DFT results

Crystal	Space group	Theory	Remark	net magnetic moment μ [μB/atom]
NaY(PO4)F	C2/m	hybrid DFT (HSE06)	-	0.0
SrAs2S4	P1	DFT (r2SCAN)	-	0.0
HfZrCN	R3m	DFT (r2SCAN)	-	0.0
hexagonal Ti5Si3	-	DFT (PBEsol)	-	0.0
Zn16TcSi15O48	P1	DFT (r2SCAN)	the magnetic order is undecided	0.0
Li2PbGeS4	I-42m	hybrid DFT (HSE06)	-	0.0
Nb2Sb4O15	P21	DFT (r2SCAN)	-	0.0
ZrPdSn	Pnma	DFT (r2SCAN)	-	0.0
Rh2AlSi2	P-3m1	DFT (r2SCAN)	-	0.0
Sr7Pa4HfF44	P1	DFT (r2SCAN)	the magnetic order is undecided	0.0
CeNi2Al5	Immm	DFT (r2SCAN)	-	0.0
Th4GeAs3	Pm-3m	r2SCAN+rVV10	-	0.0
Zr2PdSb3	P-4m2	DFT (LDA)	-	0.0
CeAl2Ge2	P-3m1	DFT (r2SCAN)	the magnetic order is undecided	0.0
La4Co3FeO12	P-1	DFT (r2SCAN)	-	0.0
Sr2FeAlO6	P4/mmm	DFT (r2SCAN)	-	0.4